First-principles data

## Rb4F3Br (space group Pmmm)
DFT (LDA) results
me*: 0.44 m_e

## Ba2Ca2SbBiS (space group I4mm)
SOGGA results
E_f: -1.34 eV atom⁻¹

## Pt2NiAgAl6 (space group P3m1)
EAM (force field) results
lowest optical-branch frequency at the BZ center (negative for an imaginary mode): 15.87 cm⁻¹

## ordered Hf0.5Ti0.5MoO5 (space group P-1)
DFT-PBEsol results
volume per atom: 15.8 Å³ per atom